First-principles data

* thortveitite-type Mn2P2O7 (C2/m): r2SCAN+U mass per unit volume 3.71 g/cm3, decomposition energy (negative if stable) -30 meV per atom; vs expt.: density = 3.707 g/cm³
* Mn2PdB (Cmcm), double counting: fixed, bands: r2scan, kelvin: 600: r2SCAN+DMFT at 600 K with a fixed double counting, paramagnetic calculated paramagnetic-phase band gap from dynamical mean-field theory 0.0 eV, DMFT local moment m_loc on long timescales 2.59 μ_B, largest single-axis instantaneous local moment from dynamical mean-field theory 3.07 μ_B
* Hf3CuO (Cmcm): DFT (r2SCAN) magnetic moment 0.00 μ_B/atom
* BaVSi2O7 (Cmcm): r2SCAN+U formation energy -3.08 eV/atom
* AlGeO3 (P-31m): AFQMC on the volume (with the RPA's size correction) AFQMC bulk modulus 155 GPa, V_AFQMC 11.67 Å³/atom, auxiliary-field quantum Monte Carlo correction to the volume 0.2 %
* Y3InN (Pm-3m), compare: mixture: RPBE against the same mixture relaxed again RPBE energy relative to the mixture of competing phases -98 meV per atom
* (010) As4S3 surface (Pnma): r2SCAN+rVV10 surface energy 0.16 J/m2
* gunningite (ZnSO4·H2O): r2SCAN+rVV10 formation energy -1.47 eV/atom; vs expt.: formation enthalpy = -1.497 eV/atom (298 K)
* LaBiOS2 (P4/nmm): r2SCAN+rVV10 mass per unit volume 6.26 g/cm3, decomposition energy (negative if stable) -5 meV per atom, energy of cohesion 5.14 eV/atom
* YZrCo6B4 (P6/mmm): DFT (r2SCAN) (remark: the magnetic order is undecided) maximum atomic magnetic moment μ_max 0.63 μ_B, magnetic polarization J 0.06 T, spin polarization ratio at the Fermi energy (absolute value) 3 %, FM stabilisation energy against the most favourable competing order -5 meV per magnetic atom
* perovskite MnTiO3: hybrid DFT (HSE06) calculated bandgap 2.80 eV
* YTaGe (P4/nmm): DFT (r2SCAN) V/N 21.1 Å³/atom
* (110) K3AuGe4 surface (Pmmn): DFT (r2SCAN) VBM depth below vacuum 2.12 eV
* Nb2Fe3Ga (P6_3/mmc): DFT (r2SCAN) maximum atomic magnetic moment μ_max 2.41 μ_B, magnetic polarization J 0.00 T, spin polarization ratio at the Fermi energy (absolute value) 0.00 %, FM stabilisation energy against the most favourable competing order -34 meV per magnetic atom
* Ag2In2Te3S (C2): DFT (r2SCAN) formation energy -0.41 eV/atom
* Li2CuW2O8 (P-1): hybrid DFT (HSE06) calculated bandgap 3.71 eV